Computed values

K2SnSe3 in P-1, -1.5% biaxial strain in the (001) plane by r2SCAN meta-GGA -> ε(0) 8
Ca1 In2 La1 Ni4 in P-6m2 by GAM (remark: doubtful: it relaxed to a cell whose proportions differ from the given one's by over 8%) -> V/N 20 Å3/atom
C3 Si7 in Imm2 by PET-MAD-S 1.6 (machine-learned potential) -> V/N 14 Å3/atom
CdZn4Se2Te3 in R3m by r2SCAN meta-GGA -> minimum optical phonon frequency ω_min at the Γ point (imaginary modes negative) 26.09 cm^-1
Cu2 La1 Mg2 in I4/mmm by HSE03 -> DOS within ~0.2 eV of EF 0.640 states/eV per atom
Sn1 Ta1 V2 in Cmcm, -2.25% (001) biaxial strain by GGA-PBEsol -> DOS within ~0.2 eV of EF 0.894 states/eV per atom, energy difference ΔE with respect to the unstrained lattice 16.62 meV atom⁻¹, average in-plane stress (σxx + σyy)/2 (tensile > 0) -7.617 GPa
Bi2 Ca1 O1 S3 in Cm by SevenNet-l3i5 (machine-learned potential) -> formation energy per atom -1.0 eV per atom
Al1 In1 O6 W1 in P312 by r2SCAN meta-GGA -> V/N 11 Å3/atom